{"compound": "C6H8FNS2", "space_group": "P41", "method": "r²SCAN+D3(BJ)", "remark": "doubtful", "hole mass (harmonic mean over directions) [m_e]": 3.698}
{"compound": "C40H42", "space_group": "P-1, #2", "method": "mBEEF", "hole mass (harmonic mean over directions) [m_e]": 4.156}
{"compound": "Si4H8N2S2", "space_group": "C2/c", "system": "-3% biaxial strain in the (100) plane", "method": "GLLB-SC", "remark": "doubtful", "hole mass (harmonic mean over directions) [m_e]": 4.077}
{"compound": "Ga3Al3S6TeSe2", "space_group": "Cm, #8", "method": "r²SCAN+rVV10", "hole mass (harmonic mean over directions) [m_e]": 0.740}
{"compound": "PbGeSi4N8", "space_group": "Pm", "method": "GFN1-xTB (tight binding)", "remark": "doubtful", "hole mass (harmonic mean over directions) [m_e]": 2.406}
{"compound": "PN2Br5", "space_group": "P1, #1", "method": "rev-vdW-DF2", "remark": "doubtful", "hole mass (harmonic mean over directions) [m_e]": 3.913}
{"compound": "V2O5", "space_group": "I4/mmm, #139", "method": "r²SCAN+rVV10", "hole mass (harmonic mean over directions) [m_e]": 1.875}
{"compound": "CTe2", "space_group": "Pnma, #62", "method": "rVV10", "hole mass (harmonic mean over directions) [m_e]": 0.539}
{"compound": "Pb2GeO4", "space_group": "Pnma, #62", "method": "PBEsol", "hole mass (harmonic mean over directions) [m_e]": 1.320}
{"compound": "BiPbSe2F", "space_group": "P4/nmm, #129", "method": "PBEsol", "hole mass (harmonic mean over directions) [m_e]": 0.373, "median energy of the optical transitions [eV]": 2.077}
{"compound": "C2H6N10O2", "space_group": "P-1", "system": "at 3 GPa", "method": "LDA", "remark": "doubtful", "hole mass (harmonic mean over directions) [m_e]": 2.939}
{"compound": "AlBN2", "space_group": "R3m, #160", "system": "same cell size and shape as GaBN2", "method": "SCAN", "remark": "doubtful", "hole mass (harmonic mean over directions) [m_e]": 0.625}
{"compound": "TiBi2CaO6", "space_group": "R3, #146", "system": "pressurized to 8 GPa", "method": "r²SCAN", "remark": "doubtful", "hole mass (harmonic mean over directions) [m_e]": 1.831}
{"compound": "ZrO2", "space_group": "P42/nmc", "system": "+2.25% shear strain between [100] and [001]", "method": "HSE06", "remark": "doubtful", "hole mass (harmonic mean over directions) [m_e]": 1.499}
{"compound": "cubic MnKCl3", "system": "-3% isotropic strain within the (111) plane", "method": "PBEsol", "remark": "doubtful", "hole mass (harmonic mean over directions) [m_e]": 0.924}
{"compound": "SrRbCl3", "space_group": "R-3, #148", "method": "PBEsol", "remark": "doubtful", "hole mass (harmonic mean over directions) [m_e]": 2.023}
{"compound": "C4OS5", "space_group": "Pc, #7", "system": "pressurized to 8 GPa", "method": "rVV10", "hole mass (harmonic mean over directions) [m_e]": 1.292}
{"compound": "Sr3BaO3", "space_group": "Imm2, #44", "method": "r²SCAN", "hole mass (harmonic mean over directions) [m_e]": 0.594, "energy relative to the R3m order [meV/atom]": -0.999}
{"compound": "tetragonal CHN", "space_group": "I4mm", "system": "at 1 GPa", "method": "PBEsol+D3(BJ)", "hole mass (harmonic mean over directions) [m_e]": 2.681}
{"compound": "Ge4SiC3", "space_group": "Pmm2", "method": "rev-vdW-DF2", "remark": "doubtful: the gap is so narrow that the bands may be inverted", "hole mass (harmonic mean over directions) [m_e]": 0.243}
{"compound": "MgF2", "space_group": "Cmce, #64", "method": "r²SCAN", "hole mass (harmonic mean over directions) [m_e]": 3.022}
{"compound": "YTeF", "space_group": "P6_3/mmc, #194", "method": "r²SCAN", "hole mass (harmonic mean over directions) [m_e]": 0.317}
{"compound": "CdK2GeSe4", "space_group": "I-4, #82", "method": "PBEsol+D3", "remark": "doubtful: it relaxed to a cell whose proportions differ from the given one's by over 8%", "hole mass (harmonic mean over directions) [m_e]": 0.534}
{"compound": "Mg3Cd5S7Te", "space_group": "Cm, #8", "method": "GLLB-SC", "hole mass (harmonic mean over directions) [m_e]": 0.601}
{"compound": "C2N2S2Se", "space_group": "Pnma, #62", "method": "r²SCAN+D3(BJ)-ATM", "hole mass (harmonic mean over directions) [m_e]": 2.316}
{"compound": "GeBr4", "space_group": "C2/c, #15", "system": "pressurized to 8 GPa", "method": "r²SCAN", "hole mass (harmonic mean over directions) [m_e]": 0.637}
{"compound": "Mg4KAs3", "space_group": "R-3m, #166", "method": "PBEsol", "hole mass (harmonic mean over directions) [m_e]": 0.275}
{"compound": "K2CAs2", "space_group": "I4/mmm", "method": "v2-sregTM", "hole mass (harmonic mean over directions) [m_e]": 0.668}
{"compound": "AlZn3ScO6", "space_group": "R3m, #160", "system": "pressurized to 4.5 GPa", "method": "r²SCAN", "hole mass (harmonic mean over directions) [m_e]": 1.207}
{"compound": "BaPbZr2O6", "space_group": "Amm2", "system": "on the lattice of BaPbTi2O6", "method": "r²SCAN", "hole mass (harmonic mean over directions) [m_e]": 0.871}
{"compound": "Mg2SiGeP2As2", "space_group": "P1", "system": "P1 order with 58% unlike pairs", "method": "mBJ", "hole mass (harmonic mean over directions) [m_e]": 0.385}
{"compound": "GaNaS2", "space_group": "I-42d, #122", "method": "r²SCAN", "hole mass (harmonic mean over directions) [m_e]": 0.685, "shear modulus (Hill average) [GPa]": 12.30, "Young's modulus (Hill average) [GPa]": 33.36, "elastic constant C11 [GPa]": 83.00, "elastic constant C12 [GPa]": 30.47}